Within r²SCAN, tetragonal Zn3Au2Nb (P4/mmm, tetragonal) is found to have a DOS at the Fermi level (SOC included) of 0.42 per eV per atom. triclinic C8H8Cl2O4S (P-1, triclinic) was studied in r2SCAN+rVV10, where its bulk modulus B0 equals 13 GPa.